Computed values

LDA run on BrCrS in Pmmn, no. 59, 2D sheet, 2 layers finished: electron affinity χ = 5.54 eV
rev-vdW-DF2 run on ordered Hf₀.₂₅Zr₀.₇₅Se₂ in P-3m1, no. 164, 2D sheet, 1 layer finished: electron affinity χ = 5.34 eV
HSE06@PBE run on MgTe(10-10) in P6₄22, no. 181, 10.3 Å film finished: electron affinity χ = 3.35 eV
PBE+D3(BJ) run on 4H-SnS2 in P63mc, sheet, 4 layers (remark: doubtful) finished: electron affinity χ = 5.33 eV [experimental value: SnS2 (P-3m1): electron affinity 4.16 eV (single crystal, 300 K, slight surface contamination, possible band bending, XPS and IPES)]
HSE06@PBE run on rhombohedral MoS₂, 2D sheet, 2 layers (remark: doubtful: the step to a band edge, which was taken from another method's bands, may not hold here) finished: electron affinity χ = 3.77 eV [experimental value: MoS2 (P63/mmc): electron affinity 4 eV]
PBE run on SSeTe₂Zn₄(010) in Cm, no. 8, 10.4 Å film finished: electron affinity χ = 3.72 eV
LDA run on BrClIn₂O₂ in Pmm2, no. 25, 2D sheet, 1 layer (remark: doubtful) finished: electron affinity χ = 4.92 eV
PBEsol+D3 run on ordered Ba₀.₅Sr₀.₅Cl₂(101) in P4/mmm, no. 123, 12.3 Å film finished: electron affinity χ = 1.42 eV